- Cu impurity at the bcc-Mo Σ11(332)[1-10] STGB, solute swapped for a Mo atom 0.7 Å from the plane of the boundary, one per 0.93 nm² of boundary area: r2SCAN (remark: this method missed its lab check) solute segregation energy, referenced to a substitutional site in bulk Mo (negative values favour segregation) -1.10 eV
- Sn at the coincidence-site interface joining Mo(110) to TiN(001), solute on the most compressed Mo site, one per 0.84 nm², 12:10 cell match, 26.2° rotation, TiN strain -1.9% and -4.1%: r2SCAN (remark: not checked against measurements; an idealized interface, with no sites tried inside the TiN) solute segregation energy, referenced to a substitutional site in bulk Mo (negative values favour segregation) -0.06 eV
- P at the coincidence interface of Mo(110) with Ta-terminated WC-type TaN(0001), one solute atom per 1.05 nm², matched at 15:14 surface cells, rotated by 0.4°, TaN strained by 1.4% and -0.7%: r2SCAN (remark: not checked against measurements; an idealized interface, with no sites tried inside the TaN) segregation energy at the most stable site, relative to a substitutional site in bulk Mo (negative = favorable segregation) -0.63 eV
- Ta-segregated Mo(110)/wz-AlN(000-1) coincidence interface, N-terminated, 0.84 nm² of interface per solute atom, surface cell ratio 6:5, relative rotation 19.5°, residual AlN strain 1.4% / -0.6%: PBEsol (remark: not checked against measurements; an idealized interface, with no sites tried inside the AlN) segregation energy at the most stable site, relative to a substitutional site in bulk Mo (negative = favorable segregation) -0.20 eV